Calculations on P2Te5 (Fdd2) with r2SCAN meta-GGA (remark: doubtful: it relaxed to a cell whose proportions differ from the given one's by over 8%; without LO-TO splitting) yield a highest phonon wavenumber at q = 0 (without LO–TO splitting) of 331 cm-1.

Calculations on In2GaAsSb2 (I-4m2) with DFT-LDA (remark: without LO-TO splitting) yield a highest phonon wavenumber at q = 0 (without LO–TO splitting) of 216 cm-1.

Calculations on MnAuF₆ (R3̄) with r2SCAN meta-GGA (remark: doubtful: the cells may be in different spin or electronic states, so their differences needn't come from the stated change; without LO-TO splitting) yield a highest phonon wavenumber at q = 0 (without LO–TO splitting) of 557 cm-1.

With DFT (PBEsol), we obtain for CaCuTeF (P4/nmm) ((001) in-plane biaxial strain of +0.75%) (remark: without LO-TO splitting) a highest phonon wavenumber at q = 0 (without LO–TO splitting) of 279 cm-1.

Calculations on HfNb₂AlC₄ (Pmmm) with DFT (PBEsol) (remark: without LO-TO splitting) yield a highest phonon wavenumber at q = 0 (without LO–TO splitting) of 696 cm-1.

With SevenNet-l3i5 (machine-learned potential), we obtain for HgMnPd (P4/nmm) (remark: not the ground state; doubtful: it relaxed to a cell whose proportions differ from the given one's by over 8%; without LO-TO splitting) a highest phonon wavenumber at q = 0 (without LO–TO splitting) of 314 cm-1.

Calculations on Sn₂GeSi (Pmm2) with HSE06 hybrid DFT (remark: without LO-TO splitting) yield a highest phonon wavenumber at q = 0 (without LO–TO splitting) of 356 cm-1.

With MACE-MPA-0 (machine-learned potential), we obtain for AuGa (P6₃/mmc) (remark: without LO-TO splitting) a highest phonon wavenumber at q = 0 (without LO–TO splitting) of 140 cm-1.

With r2SCAN meta-GGA, we obtain for WZnAl₂ (I4̄m2) ((001) in-plane biaxial strain of -1%) (remark: without LO-TO splitting) a highest phonon wavenumber at q = 0 (without LO–TO splitting) of 382 cm-1.

With r2SCAN meta-GGA, we obtain for Sr₃Sn₂O₇ (Cmmm) (at the lattice parameters of Ba₃Sn₂O₇) (remark: without LO-TO splitting) a highest phonon wavenumber at q = 0 (without LO–TO splitting) of 713 cm-1.

Calculations on Zn₂SeCl₂ (P3̄m1) (at the lattice parameters of Zn₂SCl₂) with r2SCAN+D3(BJ) (remark: without LO-TO splitting) yield a highest phonon wavenumber at q = 0 (without LO–TO splitting) of 284 cm-1.

Calculations on Mg2Rh4ZnSi (P4/mmm) with MACE-MPA-0 (machine-learned potential) (remark: without LO-TO splitting) yield a highest phonon wavenumber at q = 0 (without LO–TO splitting) of 343 cm-1.